Compound, Symmetry, observed, Theory, Result
VCoH, Pmma, -, r2SCAN, mass density 7.17 g/cc; energy relative to competing phases 58 meV per atom; energy of cohesion 4.05 eV atom⁻¹; N(E_F) 0.51 per eV per atom
Y3Tc5NiSi6, F222, -, r2SCAN+rVV10, mass density 6.56 g/cc; energy relative to competing phases 46 meV per atom; energy of cohesion 6.04 eV atom⁻¹; N(E_F) 0.80 per eV per atom
BaI2·2H2O, C2/c, density 4.205 g/cm³, r2SCAN+rVV10, mass density 4.31 g/cc; energy of cohesion 3.69 eV atom⁻¹
SbAs7, Pm, -, r2SCAN+rVV10, mass density 5.47 g/cc; energy relative to competing phases 19 meV per atom; energy of cohesion 3.01 eV atom⁻¹
EuZnSi, P6_3/mmc, -, PBE, mass density 6.18 g/cc; energy relative to competing phases -43 meV per atom; energy of cohesion 3.06 eV atom⁻¹; N(E_F) 0.73 per eV per atom
CsAlVF6, F-43m, -, r2SCAN, mass density 4.15 g/cc; energy relative to competing phases 131 meV per atom; energy of cohesion 4.90 eV atom⁻¹
CuMnF4, Pc, -, r2SCAN+U, mass density 4.65 g/cc; energy relative to competing phases 2 meV per atom
K2FeIO6, R-3m, -, r2SCAN+U, mass density 4.41 g/cc
PbCu2O2, P2_1/c, -, r2SCAN, mass density 8.12 g/cc; energy relative to competing phases 27 meV per atom; energy of cohesion 4.03 eV atom⁻¹
MnFe2S4, C2, -, r2SCAN, mass density 3.10 g/cc; energy relative to competing phases 94 meV per atom; energy of cohesion 4.10 eV atom⁻¹
InTaS2, P-6m2, -, r2SCAN+rVV10, mass density 7.28 g/cc; energy relative to competing phases -41 meV per atom; N(E_F) 0.33 per eV per atom
CsTl4Cl5, I4/m, -, PBE, mass density 5.10 g/cc; energy relative to competing phases 5 meV per atom; energy of cohesion 2.83 eV atom⁻¹
MnSeO3, Pnma, -, r2SCAN, mass density 4.91 g/cc; energy of cohesion 4.19 eV atom⁻¹
Co2H3, C2/m, -, r2SCAN, mass density 6.61 g/cc; energy relative to competing phases 148 meV per atom; energy of cohesion 3.15 eV atom⁻¹
K2Cd3As4, Ibam, -, r2SCAN+rVV10, mass density 4.94 g/cc; energy relative to competing phases 52 meV per atom; energy of cohesion 2.37 eV atom⁻¹; N(E_F) 0.04 per eV per atom
La2MgCrO6, P2_1/c, -, PBE, mass density 6.19 g/cc; energy relative to competing phases 7 meV per atom; energy of cohesion 6.16 eV atom⁻¹; N(E_F) 0.71 per eV per atom
Li2Mn(O2)(PO4), P4_2/m, -, r2SCAN+U, mass density 3.12 g/cc; energy relative to competing phases 211 meV per atom
Co2RhPt2, P4_12_12, -, r2SCAN, mass density 15.07 g/cc; energy of cohesion 5.34 eV atom⁻¹; N(E_F) 0.714 per eV per atom
Sr2HfZrO6, I4/m, -, PBE, mass density 6.38 g/cc; energy relative to competing phases 9 meV per atom; energy of cohesion 6.76 eV atom⁻¹
K3AgO2, P42/mcm, K3AgO2 (P212121): density 3.45 g/cm³ (single crystal), r2SCAN, mass density 3.55 g/cc; energy of cohesion 2.89 eV atom⁻¹
ThFe2, Fd-3m, -, r2SCAN, mass density 10.94 g/cc; energy relative to competing phases 117 meV per atom; energy of cohesion 4.97 eV atom⁻¹; N(E_F) 1.21 per eV per atom
SbTeCl, P63mc, -, r2SCAN+rVV10, mass density 5.05 g/cc; energy relative to competing phases 4 meV per atom; energy of cohesion 2.76 eV atom⁻¹
B4O5S, C2, -, PBE, mass density 0.84 g/cc; energy of cohesion 6.43 eV atom⁻¹
Ca3(SO4)2(TeO3), P1, -, r2SCAN, mass density 2.92 g/cc; energy relative to competing phases 53 meV per atom; energy of cohesion 4.95 eV atom⁻¹